According to r2SCAN meta-GGA, α-tristrontium phosphate has a formation energy of -3.17 eV atom⁻¹. Measurements on Sr3(PO4)2 (R-3m) find a formation enthalpy of -987.3 kcal/mol (298 K).

According to r2SCAN+rVV10, InSbTe2 (R-3m) has a magnetic moment of 0.00 Bohr magnetons per atom.

According to r2SCAN+rVV10, IInS4Sb2 (C2/m) has a magnetic moment of 0.00 Bohr magnetons per atom.

At the HSE06 hybrid DFT level, ZnBeTe2 (I-42d) shows a formation energy of -0.55 eV atom⁻¹.

At the r2SCAN meta-GGA level, a neutral missing Ti atom in CeO6Ti2 (C2/c) shows a total magnetic moment change ΔM upon vacancy formation of 0.00 Bohr magnetons.

At the r2SCAN meta-GGA level, the (100) surface of Sc4O5 (I4/m) shows a H2 adsorption energy ΔE_ads in the molecular state from r2SCAN of -0.11 eV.

At the r2SCAN meta-GGA level, the Al27As17Cu9NSe18 (100) surface (Pmm2) shows a specific surface energy of 0.75 J/m².

According to r2SCAN meta-GGA, the O4RuTa (112) surface (I4_1md) has a specific surface energy of 1.60 J/m².

According to DD-r2SCANH with spin-orbit coupling, Cu2MgSiTe4 (I-42m) has an offset of the lowest direct gap above the band gap computed with DD-r²SCANH of 0.10 eV.

At the the study of doping limits (r2SCAN+rVV10, against HSE06's band edges) level, beta-InSe (P63/mmc) shows an EC − EF at the n-type doping limit of -0.81 eV and an EF − EV at the p-type doping limit of -0.32 eV.

According to r2SCAN+rVV10, Ag2CdSe2SnTe2 (C2) has a magnetic moment of 0.00 Bohr magnetons per atom.

According to the study of doping limits (r2SCAN, against HSE06's band edges), Ba4O10Zr3 (I4/mmm) has an EC − EF at the n-type doping limit of -0.39 eV and an EF − EV at the p-type doping limit of 0.99 eV.